Simulation summary

A neutral Y vacancy (site 1 of 2) in Y8Sn5Bi (I-4) (28-atom cell, from the pure elements) was studied in r²SCAN, where its formation energy equals 2.07 eV.

A neutral vacant nickel site (Vac_Ni) (site 1 of 2) in RuPtNi2Al4 (P4/mmm) (32-atom cell, from the pure elements) was studied in r2SCAN+rVV10, where its formation energy equals 0.74 eV.

Neutral interstitial oxygen (O_i) in tetragonal perovskite SrNbO3 (I4/mcm) (30-atom cell, from the pure elements) was studied in MACE-MPA-0 (machine-learned potential), where its formation energy equals -2.39 eV.

A neutral interstitial boron atom (B_i) in SrCo2N2 (I4/mcm) (30-atom cell, from the pure elements) was studied in PBEsol, where its formation energy equals 0.99 eV.

A neutral palladium antisite on the titanium site (Pd_Ti) in TiPdNi4 (F-43m) (24-atom cell, from the pure elements) was studied in OFR2 (remark: doubtful: it includes the strain energy of another functional's geometry), where its formation energy equals 2.43 eV.

Within HSE06, a neutral Ca-on-Mg antisite in CaMg2Cu2 (I4/mmm) (25-atom cell, from the pure elements) (remark: doubtful: it includes the strain energy of another functional's geometry) is found to have a formation energy of 0.61 eV.

A neutral vacant tungsten site (Vac_W) in TaWS2Se2 (R3m) (24-atom cell, from the pure elements) was studied in rVV10, where its formation energy equals 4.41 eV.

A neutral monovacancy (Vac_Al) (site 1 of 2) in dhcp Al (36-atom cell, from the pure elements) was studied in r2SCAN+D3(BJ) (remark: doubtful: it includes the strain energy of another functional's geometry), where its formation energy equals 0.96 eV.

Within r2SCAN+SOC, a neutral S vacancy (site 5 of 10) in TaMo4S10 (Cm) (30-atom cell, from the pure elements) (remark: doubtful: it includes the strain energy of another functional's geometry) is found to have a formation energy of 3.00 eV.

A neutral Pd-on-Mg antisite in MgPtPdAg (Pmmm) (32-atom cell, from the pure elements) was studied in r2SCAN+D3(BJ), where its formation energy equals 1.88 eV.

Within r2SCAN+rVV10, a neutral vacant bismuth site (Va_Bi) in α-PbBiVO5 (32-atom cell, from the pure elements) is found to have a formation energy of 6.08 eV.

A neutral vacant scandium site (Vac_Sc) in Sc2IrInO8 (Cmmm) (24-atom cell, from the pure elements) was studied in r2SCAN+rVV10, where its formation energy equals 13.86 eV.

A neutral vacant rubidium site (Vac_Rb) (site 2 of 2) in Rb4KI5 (Immm) (30-atom cell, from the pure elements) was studied in r²SCAN, where its formation energy equals 4.83 eV.

A neutral astatine antisite on the chlorine site (At_Cl) in Cs2PbCl2At2 (I4/mmm) (35-atom cell, from the pure elements) was studied in PBEsol, where its formation energy equals 1.36 eV.

Within MACE-MPA-0 (machine-learned potential), a neutral vacant gold site (Vac_Au) (next to 2 Au, 4 Mg and 6 Pd) in Mg2Pd5Au5 (C2/m) (36-atom cell, from the pure elements) is found to have a formation energy of 1.36 eV.

A neutral interstitial oxygen atom (O_i) in Nb4V2CN5 (P3m1) (48-atom cell, from the pure elements) was studied in r²SCAN, where its formation energy equals 3.63 eV.